rVV10 gives Ag2IrBr6 [R-3] a density of states within about 0.2 eV of the Fermi level of 0.957 states/eV per atom, a shear modulus (Hill average) of 9.79 GPa, a Young's modulus (Hill average) of 26.19 GPa, an elastic constant C11 of 51.44 GPa, an elastic constant C12 of 29.38 GPa and an elastic constant C13 of 16.32 GPa.